DFT results

r2SCAN meta-GGA predicts that rhombohedral zirconium niobium carbide ZrNb2C2 (R-3m, no. 166) has a ρ_calc of 7.29 g/cm³, an energy relative to the most stable decomposition products of 3 meV per atom, an E_coh per atom of 7.51 eV per atom and a total DOS at the Fermi energy of 0.23 per eV per atom.
r2SCAN meta-GGA predicts that tetragonal strontium zirconium platinum germanide Sr2ZrPt7Ge3 (I-4m2, no. 119) has a ρ_calc of 12.37 g/cm³, an energy relative to the most stable decomposition products of 3 meV per atom, an E_coh per atom of 5.61 eV per atom and a total DOS at the Fermi energy of 0.37 per eV per atom.
DFT (PBEsol) gives monoclinic palladium selenide Pd7Se2 (P2_1/c, no. 14) a ρ_calc of 10.88 g/cm³, an energy relative to the most stable decomposition products of 10 meV per atom and a total DOS at the Fermi energy of 0.48 per eV per atom.
r2SCAN+U gives triclinic silver vanadium oxide Ag2V2O7 (P-1, no. 2) a ρ_calc of 4.62 g/cm³ and an energy relative to the most stable decomposition products of 43 meV per atom.
r2SCAN meta-GGA predicts that tetragonal yttrium palladium arsenide YPd4As2 (P4_2/mnm, no. 136) has a ρ_calc of 9.21 g/cm³, an energy relative to the most stable decomposition products of 9 meV per atom, an E_coh per atom of 4.52 eV per atom and a total DOS at the Fermi energy of 0.47 per eV per atom.
r2SCAN+rVV10 predicts that triclinic magnesium vanadium oxide MgV8O20 (P-1, no. 2) has a ρ_calc of 3.48 g/cm³, an energy relative to the most stable decomposition products of 27 meV per atom and an E_coh per atom of 5.97 eV per atom.
r2SCAN+rVV10 gives monoclinic Bi3Te2Se2 (C2/m, no. 12) a ρ_calc of 7.49 g/cm³, an energy relative to the most stable decomposition products of 76 meV per atom, an E_coh per atom of 2.83 eV per atom and a total DOS at the Fermi energy of 0.37 per eV per atom.
r2SCAN+rVV10 gives orthorhombic cesium silver copper chloride CsAgCu2Cl4 (I222, no. 23) a ρ_calc of 3.85 g/cm³, an energy relative to the most stable decomposition products of 60 meV per atom and an E_coh per atom of 3.22 eV per atom.